Task: estimate the DFT-r2SCAN result for Ga8P2As4BiSb in I-42m.
Answer: ΔE_f -0.34 eV atom⁻¹

Q: What does r2SCAN+D3(BJ) give for MoVS4 in R3m (remark: doubtful: it includes the strain energy of another functional's geometry)?
A: The ΔE_f is -1.08 eV atom⁻¹.

Task: estimate the AM05 result for GeHf₅N₈ in F-43m (remark: doubtful: it includes the strain energy of another functional's geometry).
Answer: ΔE_f -1.33 eV atom⁻¹

Q: What does RPA@r2SCAN give for Mg₂N in R-3m?
A: The ΔE_f is -0.60 eV atom⁻¹.

Task: estimate the DFT-PBEsol result for AlHfKO₆Ti in F-43m.
Answer: ΔE_f -2.29 eV atom⁻¹

Q: What does AM05 give for Ag₂Au₄HgInMg₄ in P2/m (remark: doubtful: it includes the strain energy of another functional's geometry)?
A: The ΔE_f is -0.37 eV atom⁻¹.

Q: What does DFT-r2SCAN give for TaVO5 in P-1 (remark: doubtful: it includes the strain energy of another functional's geometry)?
A: The ΔE_f is -2.77 eV atom⁻¹.

Q: What does SevenNet-0 (machine-learned potential) give for Cs₂F₆NNa in Fm-3m?
A: The ΔE_f is -1.53 eV atom⁻¹.